Simulation summary

At the harmonic transition-state theory on r2SCAN+rVV10//rev-vdW-DF2 level, the reaction RuCp2* → Ru(cyclo[CCHCHCHCH])(Cp)* + H* on Ru(0001) precovered with 3.8 NH per nm² (surface cell area 1.59 nm²) (remark: the same calculation in rev-vdW-DF2 missed its lab check on clean surfaces' barriers; any barrier to entering the layer is left out; may be too fast, as any rise to the separated fragments isn't counted) shows a log10 of the probability of reaction per impinging gas molecule at 300 °C, provided the layer does not block it of 0.0.
At the harmonic transition-state theory on r2SCAN+rVV10//rev-vdW-DF2 level, the bond-breaking step MoCl₄* → MoCl₃* + Cl* on oxygen-precovered molybdenum (110), 10.7 O nm⁻² (surface cell area 1.12 nm²) (remark: the same calculation in rev-vdW-DF2 missed its lab check on clean surfaces' barriers; the layer has a lower arrangement that the search missed; may be too fast, as any rise to the separated fragments isn't counted) shows a log10 of the probability of reaction per impinging gas molecule at 300 °C, provided the layer does not block it of 0.0.
At the harmonic transition-state theory on RPBE//rev-vdW-DF2 level, the reaction Rh(acac)(CO)2* → Rh(CO)2* + acac* on Rh(111) precovered with 5.1 O per nm² (1.57 nm² cell, acac: acetylacetonate) (remark: the barrier may be too high, as the path starts above the reactants' lowest state; may be too fast, as any rise to the separated fragments isn't counted) shows a log10 of the probability of reaction per impinging gas molecule at 300 °C, provided the layer does not block it of -17.7.
According to harmonic transition-state theory on optB88-vdW//rev-vdW-DF2, Al(CH₃)₃* → Al(CH₃)₂* + CH₃* on Al-terminated θ-CuAl₂(001) with 8.2 preadsorbed Cl atoms per nm² (surface cell area 1.46 nm²) (remark: the same calculation in rev-vdW-DF2 missed its lab check on clean surfaces' barriers; the surface itself rearranges; the layer rearranges into a higher form than its reference, and a lower one may exist; any barrier to entering the layer is left out; may be too fast, as any rise to the separated fragments isn't counted) has a log10 of the probability of reaction per impinging gas molecule at 300 °C, provided the layer does not block it of -4.4.